Simulation summary

SnSiC2 (space group Pmm2), on the lattice of GeSiC2
functional: LDA
density of states within about 0.2 eV of the Fermi energy: 0.202 states/eV per atom
avg. Fermi velocity vF: 7.889 10⁵ m/s

intermetallic CoZn (space group P-6m2), (0001)-plane biaxial strain: +1.5%
functional: r²SCAN
density of states within about 0.2 eV of the Fermi energy: 0.684 states/eV per atom
avg. Fermi velocity vF: 4.083 10⁵ m/s
spin polarisation in the vicinity of the Fermi level: -63.38 %
largest on-site spin moment: 1.821 μ_B